ferroelectric colemanite (CaB₃O₄(OH)₃·H₂O) by r2SCAN shifted to the HSE06 gap => long-wavelength index of refraction 1.59, electronic dielectric constant 2.52, refractive index at a wavelength of 589 nm 1.60, optical anisotropy Δn in the long-wavelength limit 0.025, refractive-index anisotropy at 589 nm 0.026, Abbe number (ν_d) 88 [experimental value: Ca2B6O11(H2O)5 (colemanite, P21/c): refractive index 1.592 (at 589 nm), size of the birefringence 0.028 (single crystal, at 589 nm, natural mineral, gamma minus alpha)]
RhI₃ (rhodium(III) iodide) [C2/m] by r2SCAN shifted to the HSE06 gap + spin-orbit coupling => long-wavelength index of refraction 2.89, electronic dielectric constant 8.36, refractive index at a wavelength of 589 nm 3.92, optical anisotropy Δn in the long-wavelength limit 0.239, refractive-index anisotropy at 589 nm 0.409, direct absorption onset at α = 1 μm⁻¹ 1.84 eV